First-principles data

formula & system & theory & remark & result \\
\hline
Si(100)-(2×1), with one H on each dimer atom & etch step (*Si)2(*SiH)SiF + HF(g) + H2O(g) → (*Si)(*SiH)SiF2 + *SiH + H2O(g) (HF breaking the Si-Si back bond, with H2O as the proton's relay; biaxially strained by +2%), 1.23 nm² cell & r2SCAN+rVV10 & the saddle covers only part of the step; so low a frequency is only rough & lower bound on the imaginary frequency of the transition state 119 1/cm \\
one Rh adatom on Rh(111) with substitutional Pd at x = 0.25 in the first atomic layer & - & PBEsol & functionals disagree on its spin; the added element's arrangement is assumed & shortest distance to an Rh atom at the transition state of the lowest-barrier hop 2.34 Å; adatom height at the transition state of the easiest hop, relative to the clean surface's outermost atom 1.84 Å; Bader partial charge at the lowest-barrier hop's transition state 0.04 e; magnitude of the adatom's Hirshfeld magnetic moment (spin only) at the easiest hop's transition state 0.34 μ_B \\